Computed values

Cu(111) (clean surface), surface Cu atom (bonded to H and 9 Cu; level with the adsorbate-free surface's top heavy atom; one of 4 alike) beside the adsorbed product of the step H2 → H* + H* (H2 dissociates at a bond to H), surface coverage 1.14 nm⁻²; r²SCAN ΔSCF on r²SCAN+rVV10 geometries (remark: the product may have lower forms); copper 2p3/2 electron binding energy below the Fermi level after calibration against a single experimental peak 932.70 eV; Cu 2p3/2 binding energy shift relative to the substrate peak -0.10 eV; initial-state Cu 2p3/2 chemical shift referenced to the substrate signal -0.13 eV; final-state (screening) contribution to the Cu 2p3/2 binding energy shift from the substrate line 0.03 eV
F⁻ formation from gaseous SnF<sub>3</sub>(OH) by electron-induced ion-pair dissociation, leaving SnF<sub>2</sub>(OH)⁺; ωB97M-V//ωB97X-D3(BJ) (remark: not checked against measurements); 0 K thermochemical threshold energy 10.66 eV
amorphous InGaZnO<sub>4</sub> with an O vacancy, quenched at a rate of 3 K/ps, simulation cell of 168 atoms, sample ID 7, Fermi level at the conduction band bottom, energies vs. ½O<sub>2</sub>; DD-PBE0 (remark: a learned potential made the glass; not checked against measurements); formation energy of the most stable site plus percolation barrier for migration, charge +2 4.86 eV
bare Ru(0001), C atom (in CO; bonded to O, and to 3 Ru of the surface) of reacted tricarbonyl(1,3-cyclohexadiene)ruthenium (split into C8H8O2Ru (on Ru) and CO (on Ru)), coverage 0.99 per nm²; r²SCAN on r²SCAN+rVV10 geometries (remark: other products may be lower); C Bader charge (ground state) 0.63 e; Bader charge of C with the core hole (hole charge included) -0.05 e; adsorbate Bader electron gain in the core-hole state (overstates charge transfer) 1.16
Zn at the bcc Mo Σ11 (332)[1-10] symmetric tilt boundary, lowest-energy site, one solute atom per 0.93 nm²; r2SCAN meta-GGA; nearest Mo neighbour distance from the Zn solute 2.54 angstrom; Bader charge on the Zn solute atom -0.39 e; Voronoi atomic volume of segregated Zn 15.5 Å3
freestanding (101)-oriented ZrO<sub>2</sub> thin film 8 cation layers thick, cut from the ferroelectric orthorhombic Pca2_1 phase, polar axis: c, biaxial strain: +1.5%, adsorbates per 38 Å² cell: 1 OH⁻ (positive face) + 1 H⁺ (negative face); r²SCAN+rVV10 (remark: not checked against measurements; sensitive to the arrangement of H; the k-mesh can miss a band edge); electron affinity E<sub>vac</sub> − E<sub>C</sub> (bulk E<sub>C</sub>, surface with positive bound polarization charge) 3.09 eV; E<sub>vac</sub> − E<sub>CBM</sub>(bulk) at the negative polar face 1.64 eV
the gas-phase reaction CoCp(CO)(SMe2) → CoCp(CO) + Me2S; a collision-limit estimate on CCSD(T)//PBE0-D3(BJ) (remark: not checked against measurements; a ground state's spin is unsure; a large T1 diagnostic); upper bound on log10(k∞/s⁻¹) at 200 °C 6.6; upper bound on log10(k∞/s⁻¹) at 300 °C 8.9; upper bound on log10(k∞/s⁻¹) at 400 °C 10.5
zinc- and zirconium-codoped wurtzite GaN, with 4.17% and 4.17% of cation sites occupied, respectively, fully relaxed, single Ga<sub>44</sub>Zn<sub>2</sub>Zr<sub>2</sub>N<sub>48</sub> SQS; r²SCAN+rVV10; mean Z*<sub>⊥</sub>(Ga), perpendicular to c 2.66 e; average cc component of the Born effective charge tensor of Ga 2.79 e; mean Z*<sub>⊥</sub>(Zn), perpendicular to c 1.90 e; average cc component of the Born effective charge tensor of Zn 1.99 e; mean Z*<sub>⊥</sub>(Zr), perpendicular to c 3.70 e; average cc component of the Born effective charge tensor of Zr 4.27 e